With DFT-r2SCAN, we obtain for ZnO (P63mc) with As on 1.39% of the Zn sites (5.9×10²⁰ cm⁻³) (periodic array of neutral dopants, at the undoped r2SCAN lattice, site symmetry m) (remark: not checked against measurements; another form is close in energy, and other methods may prefer it) a strain along the c axis if the cell were allowed to relax of 0.111 %, a fractional change in lattice spacing normal to c if the supercell were relaxed of 0.189 %, a relative change in lattice parameter per unit dopant concentration of 2.78 Å3 and a calculated strain-induced band-gap shift (dopant lattice strain only) of -0.006 eV.